When pivalic acid adsorbed on amorphous SiO2 film surface with an areal OH density of 4.1/nm² (slab cell with a surface area of 1.45 nm²) is calculated with transition-state theory on HSE06-D3(BJ)//r2SCAN+rVV10 (remark: not checked against measurements; one patch of a glass that a learned potential made; the slab has a lower form), the Arrhenius E_des for intact molecular desorption at 250 °C is 1.26 eV, the log10(k_des/s⁻¹) for molecular desorption at 150 °C is 3.6, the log10(k_des/s⁻¹) for molecular desorption at 250 °C is 6.5, the log10(k_des/s⁻¹) for molecular desorption at 350 °C is 8.5 and the log10(k_des/s⁻¹) for molecular desorption at 450 °C is 9.8.

When MoO2Cl2 adsorbed on a full inhibitor layer of acetic acid (bound by AcOH + NH2* → C2H3O2* + NH3; 4.3 per nm²), less one molecule per cell, on non-crystalline Si3N4 with 4.3 surface NH2 and 4.3 surface NH per square nanometer (slab cell with a surface area of 1.16 nm²) is calculated with transition-state theory on HSE06-D3(BJ)//r2SCAN+rVV10 (remark: not checked against measurements; one patch of a glass that a learned potential made; the slab has a lower form; with estimated vibrations), the Arrhenius E_des for intact molecular desorption at 400 °C is 1.40 eV, the log10(k_des/s⁻¹) for molecular desorption at 250 °C is 4.2, the log10(k_des/s⁻¹) for molecular desorption at 400 °C is 7.2 and the log10(k_des/s⁻¹) for molecular desorption at 550 °C is 9.1.